DFT results

When Ge$_4$SSe$_2$Te (Pm) ((001) biaxial strain, ε$_∥$ = +2%, ε$_⊥$ = 0) is calculated with rev-vdW-DF2, the ⟨d$_{NN}$⟩ is 2.562 Å, the smallest first-neighbour distance of sulfur is 2.419 Å and the maximum first-shell S–neighbour separation r$_{max}$ is 2.544 Å.
We ran PBE+D3(BJ) on TiSn2S6 (P-3m1) (-1.6% biaxial strain in the (0001) plane) and found that its electron effective mass is 0.83 m_e.
We ran GFN1-xTB (tight binding) on HfZrTi2S8 (Pm) (-3.6% biaxial strain in the (001) plane, other dimensions held) (remark: doubtful: it relaxed to a cell whose proportions differ from the given one's by over 8%) and found that its electron effective mass is 4.86 m_e.
When the Ag-Sn compound AgSn (R$\bar{3}$m) is calculated with DFT-r2SCAN, the density ρ is 8.603 g cm⁻³, the ⟨d$_{NN}$⟩ is 2.956 Å, the lattice parameter a is 3.367 Å, the unit-cell parameter c is 13.36 Å and the minimum distance from Sn to any other atom is 2.956 Å.
We ran MACE-MPA-0 (machine-learned potential) on NaSbO$_3$ (Cmcm) (remark: without LO-TO splitting) and found that its highest Γ-point phonon frequency is 775 cm⁻¹.
When NaCrTeS4 (P2/m) is calculated with DFT-PBE, the density ρ is 3.295 g cm⁻³, the ⟨d$_{NN}$⟩ is 2.528 Å, the lattice parameter a is 6.411 Å, the lattice constant b is 3.692 Å, the unit-cell parameter c is 7.263 Å and the lattice angle β of the conventional cell is 104.0 degrees.
We ran DFT-PBEsol on VBGe$_2$ (R3m) and found that its mean density of states in a window of roughly ±0.2 eV centred on E$_F$ is 0.426 states/eV per atom and its mean Fermi speed is 5.119 10⁵ m/s.
When AuTa (P4/mmm) (on the lattice of AuCu) is calculated with CHGNet 0.3.0 (machine-learned potential), the lowest zone-center optical phonon frequency (negative if imaginary) is 165.2 cm⁻¹.
We ran DFT-PBEsol on Li$_6$CdCl$_8$ (lithium cadmium chloride) (Fm$\bar{3}$m) (remark: doubtful) and found that its hole effective mass (harmonic mean over directions) is 1.488 m_e.
When V$_2$MnCoAs$_2$ (vanadium manganese cobalt arsenide) (R3m) (-3% (11$\bar{2}$0) biaxial strain) is calculated with DFT-PBE, the lattice parameter a is 3.858 Å, the unit-cell parameter c is 18.44 Å, the density ρ is 7.458 g cm⁻³, the ⟨d$_{NN}$⟩ is 2.300 Å, the smallest first-neighbour distance of manganese is 2.230 Å and the maximum first-shell Mn–neighbour separation r$_{max}$ is 2.433 Å.
We ran DFT-PBEsol on NiFeAsCl (Pmm2) (remark: not the ground state) and found that its mean density of states in a window of roughly ±0.2 eV centred on E$_F$ is 0.975 states/eV per atom, its mean Fermi speed is 1.634 10⁵ m/s, its spin polarisation in the vicinity of the Fermi level is -37.98 % and its maximum local spin moment is 2.445 μ_B.
We ran DFT-PBEsol on ordered InAs$_{0.75}$Sb$_{0.25}$ (Cm) (+2% (001) biaxial strain) and found that its mean atomic volume is 30.4 Å3/atom.